DFT results

When the copper lead aluminum sulfide CuPbAl₂S₅ (P3m1) is calculated with rev-vdW-DF2, the density is 4.768 g/cm3, the average distance from each atom to its closest neighbor is 2.469 Å, the lattice parameter along the a axis is 3.574 Å, the c is 15.27 Å and the avg. NN distance at the Pb site (6 neighbors) is 2.924 Å.
When NaCl-type SnSe is calculated with r²SCAN, the density is 6.019 g/cm3, the average distance from each atom to its closest neighbor is 3.010 Å, the lattice parameter along the a axis is 6.020 Å and the avg. NN distance at the Sn site (6 neighbors) is 3.010 Å. When it is measured, a = 6.023 Å (NaCl type). When SnSe (Pnma) is measured, the density is 6.18 g/cm³ (theoretical (fully dense) density).
We ran GGA-PBE on Ga₄PAsSb₂ (P1) (P1 ordered phase, 54% dissimilar pairs) and found that its density is 5.037 g/cm3, its average distance from each atom to its closest neighbor is 2.492 Å, its lattice parameter along the a axis is 7.232 Å, its lattice parameter b is 8.372 Å and its c is 8.378 Å.
We ran GGA-PBEsol on the copper chromium oxide CuCr₂O₃ (C2/m) and found that its density is 5.984 g/cm3, its average distance from each atom to its closest neighbor is 2.007 Å, its lattice parameter along the a axis is 5.438 Å, its lattice parameter b is 8.799 Å, its c is 5.385 Å and its angle between the a and c axes of the conventional cell is 111.8 deg.